DFT results

When the reaction La(NH2)* + 2 Cl* → La vacancy + LaCl2(NH2)(g) at a top La atom (originally bonded to 8 Cl) on LaCl3(10-10) (1.96 nm² cell) is calculated with r2SCAN+rVV10 (remark: not checked against measurements), the energy cost of releasing the etch product from the surface into the gas phase is 5.07 eV.

We ran ωB97M-V//r2SCAN+rVV10 on the reaction Ga(py)* + 3 F* → Ga vacancy + GaF3(py)(g) (py = pyridine) at a top Ga atom (originally bonded to 5 F) on GaF3(01-12) (5-fold-coordinated site) (2.01 nm² cell) (remark: not checked against measurements) and found that its energy cost of releasing the etch product from the surface into the gas phase is 5.00 eV.

When the reaction Sn(SCH3)4* → Sn vacancy + Sn(SCH3)4(g) at a top Sn atom (originally bonded to 5 O and 1 F) on fluorinated rutile SnO2(110), with 9.3 F per nm² (1.29 nm² cell) is calculated with r2SCAN+rVV10 (remark: not checked against measurements; a state may be metastable; sensitive to the slab's thickness), the energy cost of releasing the etch product from the surface into the gas phase is 2.58 eV.

When the reaction Ni(PEt3)2* + 2 Cl* → NiCl2(PEt3)2(g) at the added Ni atom (originally bonded to 4 Cl) on NiCl2(10-14) with an extra NiCl2 formula unit (1.44 nm² cell) is calculated with rev-vdW-DF2//r2SCAN+rVV10 (remark: not checked against measurements; another spin state is close in energy), the energy cost of releasing the etch product from the surface into the gas phase is 1.76 eV.

When the reaction Cd(OCH3)* + F* → Cd vacancy + CdF(OCH3)(g) at a top Cd atom (originally bonded to 7 F) on CdF2(111) (1.50 nm² cell) is calculated with rev-vdW-DF2//r2SCAN+rVV10 (remark: not checked against measurements; a state may be metastable), the energy cost of releasing the etch product from the surface into the gas phase is 3.93 eV.

We ran RPBE//r2SCAN+rVV10 on the reaction InCl3(THF)2* + 3 H* (on O) → In vacancy holding 3 H + InCl3(THF)2(g) at a top In atom (originally bonded to 5 O) on bare bixbyite In2O3(111) (1.78 nm² cell) (remark: not checked against measurements; a state may be metastable) and found that its energy cost of releasing the etch product from the surface into the gas phase is -0.01 eV.

We ran HSE06-D3(BJ)//r2SCAN+rVV10 on the reaction ZrBr4* → Zr vacancy + ZrBr4(g) at a top Zr atom (originally bonded to 6 F) on a-ZrF4 (1.39 nm² cell) (remark: not checked against measurements; a state may be metastable; one site of one small amorphous model) and found that its energy cost of releasing the etch product from the surface into the gas phase is 1.14 eV.

When the reaction Hf(OCH3)2* + 2 F* → Hf vacancy + HfF2(OCH3)2(g) at a top Hf atom (originally bonded to 6 F) on (-111) HfF4 (1.78 nm² cell) is calculated with rev-vdW-DF2//r2SCAN+rVV10 (remark: not checked against measurements; a state may be metastable), the energy cost of releasing the etch product from the surface into the gas phase is 2.84 eV.

We ran ωB97M-V//r2SCAN+rVV10 on the reaction Sc(NMe3)* + 3 F* → Sc vacancy + ScF3(NMe3)(g) at a top Sc atom (originally bonded to 5 F) on ScF3(100) (5-fold-coordinated site) (1.62 nm² cell) (remark: not checked against measurements; includes a rearrangement of the surface; the vacancy's form may be peculiar to r2SCAN+rVV10) and found that its energy cost of releasing the etch product from the surface into the gas phase is 5.58 eV.

We ran HSE06-D3(BJ)//r2SCAN+rVV10 on the reaction Al(acnac)2* + F* → Al vacancy + AlF(acnac)2(g) (acnac = 4-iminopent-2-en-2-olate) at a top Al atom (originally bonded to 6 F) on α-AlF3(01-12) at its sixfold site (1.92 nm² cell) (remark: not checked against measurements; a state may be metastable) and found that its energy cost of releasing the etch product from the surface into the gas phase is 5.23 eV.

We ran rev-vdW-DF2//r2SCAN+rVV10 on the reaction Cu(CH3)* → Cu vacancy + Cu(CH3)(g) at a top Cu atom (originally bonded to 3 I) on (110) CuI (1.52 nm² cell) (remark: not checked against measurements; includes a rearrangement of the surface; the vacancy's form may be peculiar to r2SCAN+rVV10) and found that its energy cost of releasing the etch product from the surface into the gas phase is 2.21 eV.

We ran rev-vdW-DF2//r2SCAN+rVV10 on the reaction GaCl3(N2H4)* + 3 H* (on O) → Ga vacancy holding 3 H + GaCl3(N2H4)(g) at a top Ga atom (originally bonded to 3 O) on bare β-Ga2O3(010) (1.37 nm² cell) (remark: not checked against measurements; a state may be metastable; the surface is metastable, as it has a lower form) and found that its energy cost of releasing the etch product from the surface into the gas phase is 3.30 eV.